First-principles data

Ni<sub>3</sub>Pd<sub>3</sub>InSn in Pm; OFR2 (remark: doubtful: it includes the strain energy of another functional's geometry); mixing enthalpy with respect to P-6m2 Ni<sub>6</sub>InSn and P-6m2 Pd<sub>6</sub>InSn: 45.03 meV/atom
Y<sub>2</sub>Pd<sub>5</sub>Si<sub>2</sub> in P4/mmm, Zn<sub>Si</sub>, 1 in 8; DFT (r2SCAN); cell parameter a: 4.135 angstrom; unit-cell edge length c: 9.013 angstrom; mean dopant–neighbour distance over the 5 closest atoms: 2.471 angstrom; atomic volume change ΔΩ/Ω<sub>0</sub>: 0.422 %
InSbSe<sub>3</sub> in Cmc2<sub>1</sub>, free-standing 2D crystal, 1 layer; SCAN (remark: doubtful: it includes the strain energy of another functional's geometry); enthalpy of formation: -0.40 eV atom⁻¹
CoNi<sub>3</sub>Cu<sub>4</sub> in Cmm2, Cu<sub>Co</sub><sup>0</sup>, 32-atom cell, from the pure elements; optPBE-vdW (remark: doubtful: it includes the strain energy of another functional's geometry); ΔE<sub>f</sub>: -0.37 eV
MgCdZn<sub>2</sub>O<sub>4</sub> in I-42m, Va<sub>Mg</sub><sup>0</sup>, 32-atom cell, from the pure elements; DFT-PBEsol; ΔE<sub>f</sub>: 8.26 eV
(1 0 0) BaRuIrAs<sub>2</sub> surface in I-4m2, 4.1 Å film; HISS; calculated band gap E<sub>g</sub>: 0.00 eV
W<sub>5</sub>Al in C2/m; revTPSS; D(E) averaged from about 0.4 eV below to about 0.4 eV above E<sub>F</sub>: 0.540 states/eV per atom
(0001) Mg<sub>4</sub>Zn<sub>3</sub> surface in P6<sub>3</sub>/m, 6.9 Å film; optB88-vdW (remark: doubtful); work function: 3.46 eV